Al2CuCoRu2(110) surface (P4/mmm, tetragonal), 8.2-Å-thick slab
functional: DFT-r2SCAN
E_vac − E_F: 4.81 eV

Ca2GaAl2 (C2/m), (010) surface, 6.7 Å film
functional: DFT (LDA)
E_vac − E_F: 3.49 eV

FeMn4Ta5(110) surface (P4/mmm, tetragonal), 8.6-Å-thick slab
functional: HISS
remark: doubtful
E_vac − E_F: 4.69 eV

InSb2Te4 (R-3m, rhombohedral), 2D slab, 1 monolayer
functional: DFT-r2SCAN
E_vac − E_F: 4.62 eV

Sn2In3Mg(010) surface (Cmmm, orthorhombic), 14.3-Å-thick slab
functional: DFT-PBEsol
E_vac − E_F: 4.18 eV

TaNb2W8 (C2/m), (001) surface, 20.6 Å film
functional: r2SCAN+SOC
E_vac − E_F: 3.85 eV

IrYSi(010) surface (Pnma, orthorhombic), 4.2-Å-thick slab
functional: DFT-HSE06
E_vac − E_F: 2.67 eV

SrMg5In6, (010) film, about 7 Å thick ({110} on the underlying tetragonal axes)
functional: DFT-HSE06
E_vac − E_F: 3.82 eV

Sc2SbTe(11-20) surface (P6_3/mmc, hexagonal), 10.2-Å-thick slab
functional: DFT-HSE06
E_vac − E_F: 3.70 eV

La5NS4(11-20) surface (R-3m, rhombohedral), 6.0-Å-thick slab
functional: DFT-PBEsol
E_vac − E_F: 2.35 eV

Bi4Pt2Rh, thin (001)-oriented layer, thickness: approx. 12 Å, indexing: ordered cell, substitution: Sb for outermost Bi
functional: DFT (LDA)
E_vac − E_F: 4.84 eV

CuRh3(11-20) surface (P-6m2, hexagonal), 6.7-Å-thick slab
functional: DFT-PBEsol
E_vac − E_F: 4.70 eV